DFT results

* CoFe (#65): LDA (remark: doubtful: it includes the strain energy of another functional's geometry) energy relative to the CsCl type structure 21.62 meV/atom
* Al3P2As (#156), uniaxially strained by +1.5% along [0001]: PBE volume 22 Å³/atom
* ZrO2 (C2/m): mBJ calculated band gap 5.3 eV; vs expt.: ZrO2 (phase not stated): band gap = 5.8 eV (gate oxide)
* Sr2RuSnO6 (#87): WC density of states at the Fermi level 0.633 states/eV per atom, spin polarisation near the Fermi level -100 %, largest spin moment on one atom 1.220 μB
* BaCo2F8 (#139): PBE+U lattice constant a 7.195 Å, lattice constant c 10.73 Å
* Bi3SbTe6, 2D sheet, uniaxial strain εxx = +2.4%, x ∥ shortest lattice vector: PBE calculated smallest direct gap 1.006 eV
* InGaN2 (#156): PET-OMat-S (machine-learned potential) volume 14 Å³/atom
* Sn3Ge2C (P3m1): r2SCAN density of states within about 0.2 eV of the Fermi level 0.266 states/eV per atom
* GeSiCSn (#25): PBE formation energy 0.4 eV/atom
* Ru7Fe5B3 (P2/m): PBE largest spin moment on one atom 2.680 μB
* Fe4PtNi3 (#12), +2% equibiaxial strain in (001): PBEsol density of states within about 0.2 eV of the Fermi level 0.633 states/eV per atom, spin polarisation near the Fermi level -46.49 %, largest spin moment on one atom 2.662 μB, energy relative to the unstrained cell 12.54 meV/atom, mean in-plane stress, positive in tension 8.393 GPa
* Ge7Si9 (#6), -2.4% equibiaxial strain in (010): PET-OMat-S (machine-learned potential) energy relative to the unstrained cell 13.61 meV/atom, mean in-plane stress, positive in tension -4.235 GPa